DFT results

r2SCAN+SOC run on In₆AsSb₅ (P1), substitutional Pb impurity at the In site (site 3 of 6), site fraction 1/18 (remark: doubtful: it includes the strain energy of another functional's geometry) finished: substitution energy E_sub = 1.0 eV
DFT-PBEsol run on InGaZnO4 (R3m), Be substituting for Zn, 1 in 7 finished: substitution energy E_sub = -1.9 eV
SevenNet-0 (machine-learned potential) run on SrSi2-type BaSi₂, substitutional Eu impurity at the Ba site, site fraction 1/8 finished: substitution energy E_sub = 0.0 eV
DFT-PBEsol run on Li2CuAsS4 (I-42m), Cl substituting for S, 1 in 20 finished: substitution energy E_sub = -0.6 eV
HSE06+D3(BJ) run on Hf₃TiSe₄Te₄ (P3m1), substitutional Bi impurity at the Se site (site 3 of 4), site fraction 1/12 (remark: doubtful: it includes the strain energy of another functional's geometry) finished: substitution energy E_sub = 3.0 eV
SevenNet-l3i5 (machine-learned potential) run on TaWS₄ (Pmmn), substitutional vanadium impurity at the Ta site, site fraction 1/4 (remark: doubtful: it includes the strain energy of another functional's geometry) finished: substitution energy E_sub = 0.4 eV
PBEsol+D3(BJ) run on In4GaP2As3 (P1), Sn substituting for P (next to 1 Ga and 3 In), 1 in 6 (remark: doubtful: it includes the strain energy of another functional's geometry) finished: substitution energy E_sub = 1.4 eV
MACE-MPA-0 (machine-learned potential) run on Y4Ag (I4/m), Pb substituting for Ag, 1 in 5 finished: substitution energy E_sub = -0.4 eV
DFT-HSE06 run on Zr₂Ru₁₂Si₇ (P6̄), substitutional Hf impurity at the Zr site (18-fold site), site fraction 1/4 finished: substitution energy E_sub = 0.3 eV
DFT-HSE06 run on ScHf₂NbO₈ (C2), substitutional F impurity at the O site (4-fold site), site fraction 1/16 finished: substitution energy E_sub = 0.1 eV
DFT-HSE06 run on ordered MoS₁.₅Te₀.₅ (Pmm2), substitutional Bi impurity at the Mo site (site 4 of 4), site fraction 1/8 (remark: doubtful: it includes the strain energy of another functional's geometry) finished: substitution energy E_sub = 5.8 eV
r2SCAN+rVV10 run on In2PSb (Pm), Pb substituting for In (site 4 of 6), 1 in 12 finished: substitution energy E_sub = 1.3 eV
PET-OMat-S (machine-learned potential) run on Sc₄Ge₃ (I4̄3d), substitutional Si impurity at the Ge site, site fraction 1/12 finished: substitution energy E_sub = 0.3 eV
DFT-r2SCAN run on Ba₂LaRuO₆ (P1̄), substitutional Y impurity at the Ba site, site fraction 1/6 (remark: not the ground state) finished: substitution energy E_sub = -0.7 eV
rVV10 run on PtSSe (R3̄m), substitutional vanadium impurity at the Pt site, site fraction 1/8 finished: substitution energy E_sub = -0.6 eV
DFT-PBEsol run on Nb₂AlC MAX phase, substitutional Hg impurity at the Al site, site fraction 1/8 (remark: doubtful) finished: substitution energy E_sub = 0.9 eV
DFT-HSE06 run on K2YSbSe4 (P2/m), P substituting for Se (next to 1 Sb and 2 Y), 1 in 16 (remark: doubtful: it includes the strain energy of another functional's geometry) finished: substitution energy E_sub = 2.6 eV
DFT-r2SCAN run on Zr3CN (R3m), Hf substituting for Zr (next to 3 N), 1 in 21 finished: substitution energy E_sub = 0.0 eV
DFT-PBEsol run on cubic perovskite BaSnO₃, substitutional Cu impurity at the Sn site, site fraction 1/7 finished: substitution energy E_sub = 5.8 eV
optB88-vdW run on Y₃Ir₂Pd (C2/m), substitutional Cd impurity at the Pd site, site fraction 1/4 (remark: doubtful: it includes the strain energy of another functional's geometry) finished: substitution energy E_sub = 1.4 eV
MS0 run on In₄BiTe₂ (I4₁/amd), substitutional Sb impurity at the Bi site, site fraction 1/4 (remark: doubtful: it includes the strain energy of another functional's geometry) finished: substitution energy E_sub = 0.0 eV
DFT-PBEsol run on akimotoite (MgSiO3) (R-3), Ca substituting for Mg, 1 in 8 finished: substitution energy E_sub = 0.2 eV
DFT-PBEsol run on chalcopyrite-type ZnGeP₂, substitutional B impurity at the Ge site, site fraction 1/8 finished: substitution energy E_sub = 0.7 eV
r2SCAN+SOC run on CdHgZn₂Te₄ (R3m), substitutional B impurity at the Zn site (site 2 of 2), site fraction 1/8 (remark: doubtful: it includes the strain energy of another functional's geometry) finished: substitution energy E_sub = 3.8 eV